First-principles data

Within HSE06 hybrid DFT, a neutral O interstitial defect in ordered Hf$_{2.5}$Zr$_{1.5}$N [No. 15] (40-site supercell, all Δμ = 0 relative to the elemental phases) (remark: doubtful: it includes the strain energy of another functional's geometry) is found to have a formation energy of -5.37 eV.
Within rVV10, a neutral F interstitial defect in ordered InSe$_{0.875}$S$_{0.125}$ [No. 156] (48-site supercell, all Δμ = 0 relative to the elemental phases) is found to have a formation energy of -2.68 eV.
The neutral Al vacancy (site 1 of 8) in ordered AlP$_{0.25}$As$_{0.375}$Sb$_{0.375}$ [No. 8] (32-site supercell, all Δμ = 0 relative to the elemental phases) was studied in DFT (PBEsol), where its formation energy equals 2.61 eV.
A neutral Nb vacancy in Ba2BiNbO6 [I4/m] (40-atom cell, from the pure elements) was studied in r2SCAN meta-GGA (remark: doubtful), where its formation energy equals 11.07 eV.
A neutral Co antisite on the Si site (next to 5 Co, 2 Fe and 6 Si) in FeCo$_3$Si$_4$ [No. 146] (32-site supercell, all Δμ = 0 relative to the elemental phases) was studied in r2SCAN+rVV10 (remark: doubtful: it includes the strain energy of another functional's geometry), where its formation energy equals 1.24 eV.
Within r2SCAN meta-GGA, a neutral O self-interstitial in ordered Mg$_{0.125}$Cd$_{0.5}$Zn$_{0.375}$O [No. 156] (48-site supercell, all Δμ = 0 relative to the elemental phases) is found to have a formation energy of 1.03 eV.
Within DFT-LDA, a neutral Zn interstitial in SrAu10Zn2 [P-1] (26-atom cell, from the pure elements) (remark: doubtful: it includes the strain energy of another functional's geometry) is found to have a formation energy of 0.21 eV.
Within DFT (PBEsol), a neutral Ca antisite on the Na site in Na$_3$Ca$_3$InP$_4$ [No. 186] (44-site supercell, all Δμ = 0 relative to the elemental phases) is found to have a formation energy of -0.45 eV.
Within HSE06 hybrid DFT, the neutral Pb vacancy (site 4 of 4) in Pb$_7$Se$_6$Te [No. 2] (28-site supercell, all Δμ = 0 relative to the elemental phases) (remark: doubtful: it includes the strain energy of another functional's geometry) is found to have a formation energy of 2.48 eV.
Within WC, the neutral Hf vacancy in HfTiZnGa [No. 119] (32-site supercell, all Δμ = 0 relative to the elemental phases) (remark: doubtful: it includes the strain energy of another functional's geometry) is found to have a formation energy of 1.86 eV.
Within HSE06 hybrid DFT, the neutral Zr vacancy (site 2 of 5) in Zr$_{12}$AgAl$_3$ [No. 123] (32-site supercell, all Δμ = 0 relative to the elemental phases) (remark: doubtful: it includes the strain energy of another functional's geometry) is found to have a formation energy of 2.00 eV.
Within MACE-MPA-0 (machine-learned potential), the neutral Cu vacancy (site 1 of 7) in Cu$_{14}$ZnSn [No. 38] (48-site supercell, all Δμ = 0 relative to the elemental phases) is found to have a formation energy of 1.16 eV.
The neutral Zr vacancy (site 3 of 4) in CaPb$_3$Zr$_4$O$_{12}$ [No. 1] (40-site supercell, all Δμ = 0 relative to the elemental phases) was studied in SCAN+rVV10 (remark: doubtful: it includes the strain energy of another functional's geometry), where its formation energy equals 13.70 eV.
Within DFT (PBEsol), a neutral Sb self-interstitial in Ba$_2$MgSbO$_6$ [No. 225] (30-site supercell, all Δμ = 0 relative to the elemental phases) is found to have a formation energy of 0.30 eV.
Within PET-OMat-S (machine-learned potential), the neutral Sb vacancy in ordered In$_{0.75}$Al$_{0.25}$P$_{0.5}$Sb$_{0.5}$ [No. 42] (32-site supercell, all Δμ = 0 relative to the elemental phases) is found to have a formation energy of 1.78 eV.
The neutral Al vacancy (site 1 of 4) in ordered In$_{0.5}$Al$_{0.5}$P$_{0.625}$Sb$_{0.375}$ [No. 6] (64-site supercell, all Δμ = 0 relative to the elemental phases) was studied in HSE06 hybrid DFT (remark: doubtful: it includes the strain energy of another functional's geometry), where its formation energy equals 3.70 eV.
The neutral Ga vacancy (site 1 of 3) in Ga$_3$Al$_3$P$_5$Sb [No. 156] (36-site supercell, all Δμ = 0 relative to the elemental phases) was studied in r2SCAN+SOC (remark: doubtful: it includes the strain energy of another functional's geometry), where its formation energy equals 4.24 eV.
Within DFT (PBEsol), a neutral Cu antisite on the Ni site in TiNi$_4$Cu [No. 216] (24-site supercell, all Δμ = 0 relative to the elemental phases) is found to have a formation energy of 0.39 eV.
Within PET-OMAD-S (machine-learned potential), a neutral La vacancy in La2Ir3Ga [R-3m] (24-atom cell, from the pure elements) is found to have a formation energy of 3.13 eV.
Within HSE06 hybrid DFT, the neutral Sn vacancy (site 2 of 2) in Au$_4$Hf$_2$ZrSn$_4$ [No. 121] (33-site supercell, all Δμ = 0 relative to the elemental phases) (remark: doubtful: it includes the strain energy of another functional's geometry) is found to have a formation energy of 3.58 eV.
Within r2SCAN meta-GGA, the neutral Rh vacancy in RhPdO$_2$ [No. 166] (28-site supercell, all Δμ = 0 relative to the elemental phases) is found to have a formation energy of 2.34 eV.
Within r2SCAN meta-GGA, a neutral Sn antisite on the S site (next to 4 Hg and 2 Sn) in Sn$_2$HgS$_3$ [No. 139] (30-site supercell, all Δμ = 0 relative to the elemental phases) is found to have a formation energy of -0.11 eV.
Within DFT (PBEsol), a neutral N interstitial in Li2HfF6 [P-31m] (27-atom cell, from the pure elements) is found to have a formation energy of 6.10 eV.
The neutral Sn vacancy (next to 3 Si and 1 Sn) in Sn$_2$Ge$_2$Si$_3$ [No. 8] (42-site supercell, all Δμ = 0 relative to the elemental phases) was studied in DFT (PBEsol) (remark: doubtful: a label or description may not fit the structure that was computed), where its formation energy equals 0.66 eV.